Calculated properties

MS2 predicts that a V_Ni[0] center in CoNiB [Fmmm] (under -2.4% of biaxial strain in the (100) plane ({001} on the underlying tetragonal axes), 24-atom cell) has a DOS within ~0.4 eV of EF of 0.626 states/eV per atom, a DOS spin polarization near EF of -23.39 %, a net μ_spin per cell of 9.204 μ_B and a max. atomic spin moment ms of 1.177 μ_B.
LDA gives a 2D slab of CdCl2 (cadmium chloride) [P-4m2] (5 layers) an IP of 7.5 eV.
LDA predicts that an In_Si center (next to 6 Cu and 3 Sc) in ScCuSi [P-62m] (1 in 9) has a DOS within ~0.4 eV of EF of 0.309 states/eV per atom.
rSCAN gives the (110) surface of zinc-blende MgSe [F-43m] (8.4 Å film) an IP of 6.6 eV.
BLYP predicts that PtCoCu6 [P4/mmm] has a magnetic moment per atom of 0.2 μB per atom.
PBE predicts that a V_C[0] center in Si2CGe [R3m] (28-atom cell) has a DOS within ~0.4 eV of EF of 0.180 states/eV per atom.
PW91 gives RbAgHfTe3 [P21/m] (remark: doubtful: it includes the strain energy of another functional's geometry) a heat of formation of -0.8 eV per atom.
PBEsol gives a sheet of SnPtSSe3 [Pm] (1 layer) an electron effective mass of 0.49 m₀.
PET-OMAD-S (machine-learned potential) predicts that TiMo4 [Fmmm] (remark: without LO-TO splitting) has a top zone-centre optical mode of 248 1/cm.
PBE gives a thin film exposing the (0001) face of Si3N4 (silicon nitride) (about 7 Å thick, with As for the outermost N) a calculated minimum direct band gap of 1.313 eV.
PBE gives a (100)-oriented PtNiSi2 surface [Pmn21] (5.3 Å film) a specific surface energy of 1.5 J/m².
PBE gives a (10-10)-oriented MgAu2Al surface [P63/mmc] (3.8 Å film) a work function φ of 4.2 eV.
HSE06@PBE predicts that the (11-20) surface of InAlPSb [R3m] (4.3 Å film) has a calculated minimum direct band gap of 2.437 eV.
PBEsol predicts that a (110)-oriented Ti4AgCu surface [P4/mmm] (6.2 Å film) has an average nearest-neighbour interatomic distance of 2.663 angstrom, a film thickness measured between the outermost atomic centers of 4.011 angstrom and a minimum interatomic distance of 2.550 angstrom.
PBEsol gives a Mn_In[0] center in spinel MnIn2O4 (28-atom cell, from the pure elements) (remark: doubtful) a formation energy of 0.3 eV.
PBE predicts that Cu3SSe2 [Cmcm] has a DOS within ~0.4 eV of EF of 0.366 states/eV per atom.